First-principles data

1. [Ag(C₃H₄N₂)(H₂O)₂]⁺(aq), T-shaped, singlet, ligand bound by 1 ring N, protonated at ring N; ligand, in any protonation state: imidazole: ωB97M-V/SMD//B3LYP-D4 with no outer waters IAO charge on Ag 0.71 e, intrinsic atomic orbital charge on the imidazole ligand 0.17 e, mean net charge per inner-sphere water molecule in the intrinsic atomic orbital basis 0.06 e, most positive IAO partial charge among the hydrogen atoms 0.436 e
2. [AgCl₂]⁻(aq), linear, spin multiplicity 1: ωB97M-V/SMD//B3LYP-D4 with no outer waters IAO charge on Ag 0.58 e, average Cl ligand charge (IAO) -0.79 e
3. aqueous [Ag(S2O3)(H2O)]⁻, linear, singlet, ligand bound by 1 S; ligand, in any protonation state: thiosulfate: ωB97M-V/SMD//B3LYP-D4 with no outer waters IAO charge on Ag 0.62 e, S₂O₃ ligand charge (IAO) -1.71 e, total IAO partial charge of the H₂O ligand 0.09 e, most positive IAO partial charge among the hydrogen atoms 0.437 e
4. aqueous [Ag(CN)3]²⁻, trigonal planar, singlet, ligand bound by 3 C; ligand, in any protonation state: cyanide: ωB97M-V/SMD//B3LYP-D4 with no outer waters IAO charge on Ag 0.62 e, IAO fragment charge averaged over the CN ligands -0.87 e
5. uncharged aqueous species [AgCl(H₂O)₂], distorted T-shaped, singlet: ωB97M-V/SMD//B3LYP-D4 with no outer waters IAO charge on Ag 0.68 e, IAO partial charge on coordinated Cl -0.79 e, mean net charge per inner-sphere water molecule in the intrinsic atomic orbital basis 0.05 e, most positive IAO partial charge among the hydrogen atoms 0.433 e
6. aqueous [AgI(H2O)], linear, singlet: ωB97M-V/SMD//B3LYP-D4 with no outer waters IAO charge on Ag 0.61 e, IAO partial charge on coordinated I -0.71 e, total IAO partial charge of the H₂O ligand 0.09 e, most positive IAO partial charge among the hydrogen atoms 0.437 e